formula, case, theory, remark, result
"Si0.5Ge0.5(100), with OH on each dimer's Si and H on its Ge, on alternate sides of the row", "reaction O-H* + MoOCl4 → O-MoOCl3* + HCl, 1.22 nm² cell, gas at 10 Pa", transition-state theory on optB88-vdW//r²SCAN+rVV10, r2SCAN+rVV10 missed its lab check on sticking probabilities; one random arrangement of the alloy, base-10 logarithm of the reverse rate coefficient in s⁻¹ at 250 °C 10.7; log10 γ (γ = reaction probability per collision) at 250 °C 0.0
"hydroxylated monoclinic HfO2(-111), with 2.3 terminal OH and 2.3 bridging OH per nm²", "HfCl4 adsorbed on a full inhibitor layer of (dimethylamino)trimethylsilane (bound by SiMe3(NMe2) + H* → SiC3H9* + C2H7N; 3.1 per nm²), less one molecule per cell,, 1.31 nm² cell", transition-state theory on HSE06-D3(BJ)//r²SCAN+rVV10, not checked against measurements; the reference layer relaxed to a lower form; with estimated vibrations, activation energy of non-dissociative desorption at 250 °C (Arrhenius) 2.75 eV; log10(k_des/s⁻¹) for molecular desorption at 150 °C -13.7; log10(k_des/s⁻¹) for molecular desorption at 250 °C -7.5; log10(k_des/s⁻¹) for molecular desorption at 350 °C -3.2
bare Ru(0001) slab, "reaction Ru(tmm)(CO)3 → Ru(tmm)(CO)2* + CO* (Ru(tmm)(CO)3 = tricarbonyl(trimethylenemethane)ruthenium) at a full inhibitor layer of CF3C2H4SH (bound by CF3C2H4SH → C3H4SF3* + ½ H2; 5.7 per nm²), 1.57 nm² surface unit cell, gas-phase pressure of 10 Pa", transition-state theory on optB88-vdW//r²SCAN+rVV10, "not checked against measurements; from a constrained structure, not a true saddle; the inhibitors move aside, over an unknown barrier; with estimated vibrations", Arrhenius activation energy of the reaction from the adsorbed state at 250 °C 6.10 eV; log10(k/s⁻¹) from the adsorbed state at 250 °C -46.3; log10 γ (γ = reaction probability per collision) at 250 °C -61.2
"W native oxide, modeled as a-WO3 with 4.1 OH/nm²", "reaction O-[C5H13O2Si]* + MoCl5 → O-MoCl4* + [C5H13O2Si]Cl at a full inhibitor layer of trimethoxy(propyl)silane (bound by Si(nPr)(OMe)3 + H* → SiC5H13O2* + CH4O; 2.0 per nm²), less one molecule per cell,, 1.46 nm² supercell", r²SCAN+rVV10, an unconfirmed saddle; one patch of a glass that a learned potential made, length of the reacting Si–Cl bond in the transition-state structure 2.30 Å; length of the reacting Mo–O bond in the transition-state structure 4.43 Å; length of the reacting Si–O bond in the transition-state structure 2.22 Å; length of the reacting Mo–Cl bond in the transition-state structure 2.54 Å
non-crystalline SiO2 with 4.1 surface OH groups per square nanometer, "reaction O-H* + Ru(EtCp)2 → O-Ru(EtCp)* + EtCpH (Ru(EtCp)2 = bis(ethylcyclopentadienyl)ruthenium) at a full inhibitor layer of (dimethylamino)dimethyl(octyl)silane (bound by SiMe2(nOct)(NMe2) + H* → SiC10H23* + C2H7N; 2.8 per nm²), 1.45 nm² surface unit cell, gas-phase pressure of 10 Pa", transition-state theory on ωB97M-V//r²SCAN+rVV10, "not checked against measurements; from a constrained structure, not a true saddle; one patch of a glass that a learned potential made; the final products' energy is unknown; the slab has a lower form; with estimated vibrations", "log10(net TOF / s⁻¹) at 150 °C, without competing reactions -81.8; log10(net TOF / s⁻¹) at 250 °C, without competing reactions -66.7; log10(net TOF / s⁻¹) at 350 °C, without competing reactions -56.5"
bare W(110) slab, "reaction C4H10N* + H2O → BuNH2 + OH* at a full inhibitor layer of butylamine (bound by BuNH2 → C4H10N* + ½ H2; 6.1 per nm²), 1.48 nm² supercell", r²SCAN+rVV10, -, lower limit of the transition-state imaginary frequency 130 1/cm; zero-point correction to the TS energy referenced to the separated reactants 0.06 eV
bare Cu(111) slab, "TiBr4 adsorbed on a full inhibitor layer of butanethiol (bound by BuSH → C4H9S* + ½ H2; 6.1 per nm²), less one molecule per cell,, 1.48 nm² supercell", optB88-vdW//r²SCAN+rVV10, not checked against measurements, "adsorption energy of the intact molecule, negative when bound -0.97 eV"
"θ-TaN(0001), with a full layer of NH in the places of the next N", "tetrakis(dimethylamido)hafnium adsorbed, 0.89 nm² cell", RPBE//r²SCAN+rVV10, not checked against measurements; a structure isn't fully relaxed; its electronic state is in doubt, "adsorption energy of the intact molecule, negative when bound 0.79 eV"
bare Mo(110) slab, "(tert-butylimido)tris(dimethylamido)tantalum adsorbed on a full inhibitor layer of butanethiol (bound by BuSH → C4H9S* + ½ H2; 5.9 per nm²), 1.54 nm² supercell", optB88-vdW//r²SCAN+rVV10, not checked against measurements, "adsorption energy of the intact molecule, negative when bound -0.85 eV"
"TiN(111), with a full layer of NH in the places of the next N", "reaction N-H* + MoOCl4 → N-MoOCl3* + HCl, 0.93 nm² cell, gas at 10 Pa", transition-state theory on r²SCAN+rVV10, this method missed its lab check on sticking probabilities; its electronic state is in doubt; the path was followed in a higher electronic state; the saddle may be that of another motion, base-10 logarithm of the reverse rate coefficient in s⁻¹ at 250 °C 5.5; log10 γ (γ = reaction probability per collision) at 250 °C 0.0
pristine amorphous Al2O3, "reaction Ru(tmm)(CO)3 → Ru(tmm)(CO)2* + CO (Ru(tmm)(CO)3 = tricarbonyl(trimethylenemethane)ruthenium) at a full inhibitor layer of aniline (bound by aniline → C6H6N* + H*; 2.7 per nm²), less one molecule per cell,, 1.11 nm² supercell", HSE06-D3(BJ)//r²SCAN+rVV10, not checked against measurements; an unconfirmed saddle; one patch of a glass that a learned potential made, "apparent barrier (transition state vs. separated reactants) 1.01 eV; activation energy from the adsorbed state 2.10 eV; ΔE‡ shift of the TS level by the inhibitor (inhibited − uninhibited, best site on each) 1.13 eV"
"wurtzite CoO(0001) with 5.7 bridging OH per nm² (a model of cobalt's native oxide), carrying the product of Ru(dmbd)(CO)3 → Ru(dmbd)(CO)2* + CO", "reaction Ru(dmbd)(CO)2* + H2 → Ru(dmbd)(CO)(H2)* + CO, 1.40 nm² cell, gas at 10 Pa", transition-state theory on optB88-vdW//r²SCAN+rVV10, not checked against measurements; a higher saddle may lie on the way; a lower path may exist; other bonds change too; the ligand could probably leave far faster unaided; this method nearly closes the oxide's gap; with estimated vibrations, log10(k/s⁻¹) from the adsorbed state at 250 °C 2.0
bare Co(0001) slab, "reaction MoCl5 → MoCl4* + Cl* at a full inhibitor layer of ethanol (bound by EtOH → C2H5O* + ½ H2; 5.4 per nm²), 1.47 nm² supercell", optB88-vdW//r²SCAN+rVV10, "not checked against measurements; from a constrained structure, not a true saddle; the top may be a constrained point on the way into the layer", apparent barrier (transition state vs. separated reactants) -1.33 eV
"disordered RuO2 layer on Ru(0001), with 3.8 OH per nm² (a model of ruthenium's native oxide)", "tricarbonyl(trimethylenemethane)ruthenium adsorbed on a full inhibitor layer of butylphosphonic acid (bound by BuPO3H2 + OH* → PC4H10O3* + H2O; 3.8 per nm²), 1.57 nm² cell, gas at 10 Pa", transition-state theory on rev-vdW-DF2//r²SCAN+rVV10, not checked against measurements; its electronic state is in doubt; one patch of a glass that a learned potential made; with estimated vibrations, "log10 of the equilibrium fractional coverage by the intact molecule at 250 °C, ignoring reactions -8.9"
bare NiAl(110) slab, "tetrakis(tert-butoxo)hafnium adsorbed, 0.92 nm² supercell", r²SCAN+rVV10, crowded by its periodic images, shortest distance from the molecule's O to the surface's Al 1.90 Å; shortest distance from the molecule's Hf to the surface's Al 3.12 Å; shortest distance from the molecule's Hf to the surface's Ni 3.06 Å; maximum adsorption-induced Hf–O bond stretching in the molecule 10 %; Bader net charge of the adsorbate -0.56 e
amorphous Si3N4 with 4.3 NH2 and 4.3 NH per nm², "reaction N-H* + SiCl4 → N-SiCl3* + HCl, 1.16 nm² cell", ωB97M-V//r²SCAN+rVV10, "r2SCAN+rVV10 missed its lab check on barriers; a lower path may exist; an adduct forms first, over the path's highest saddle; its edge-sharing tetrahedra may be unusually reactive; one patch of a glass that a learned potential made; the slab has a lower form", "transition-state energy (relative to the separated reactants, after an earlier step) -0.36 eV; transition-state energy of an earlier step on adsorption (relative to the separated reactants) -0.31 eV"